Task: estimate the r2SCAN meta-GGA result for In3 La4 Sc1 (I4/mmm).
Answer: La 5d projected DOS at the Fermi level (states/eV per La atom) 0.94, La 4f projected DOS at the Fermi level (states/eV per La atom) 0.11, Sc 3d projected DOS at the Fermi level (states/eV per Sc atom) 1.45, In 5s projected DOS at the Fermi level (states/eV per In atom) 0.041 and In 5p projected DOS at the Fermi level (states/eV per In atom) 0.37

Task: estimate the r2SCAN meta-GGA result for SrLaSn2 (Pmc21).
Answer: Sr 4d projected DOS at the Fermi level (states/eV per Sr atom) 0.59, La 5d projected DOS at the Fermi level (states/eV per La atom) 1.02, La 4f projected DOS at the Fermi level (states/eV per La atom) 0.074, Sn 5s projected DOS at the Fermi level (states/eV per Sn atom) 0.024 and Sn 5p projected DOS at the Fermi level (states/eV per Sn atom) 0.29

Q: What does r2SCAN meta-GGA give for Au1 Ba1 Ga2 Ge1 (I-4m2)?
A: The Ba 5d projected DOS at the Fermi level (states/eV per Ba atom) is 0.45, the Au 5d projected DOS at the Fermi level (states/eV per Au atom) is 0.080, the Ga 4s projected DOS at the Fermi level (states/eV per Ga atom) is 0.036, the Ga 4p projected DOS at the Fermi level (states/eV per Ga atom) is 0.34, the Ge 4s projected DOS at the Fermi level (states/eV per Ge atom) is 0.037 and the Ge 4p projected DOS at the Fermi level (states/eV per Ge atom) is 0.22.

Q: What does r2SCAN meta-GGA give for Ca2 Cu1 La1 Sr1 (P4/mmm)?
A: The Sr 4d projected DOS at the Fermi level (states/eV per Sr atom) is 1.06, the Ca 3d projected DOS at the Fermi level (states/eV per Ca atom) is 0.65, the La 5d projected DOS at the Fermi level (states/eV per La atom) is 1.78, the La 4f projected DOS at the Fermi level (states/eV per La atom) is 0.17 and the Cu 3d projected DOS at the Fermi level (states/eV per Cu atom) is 0.070.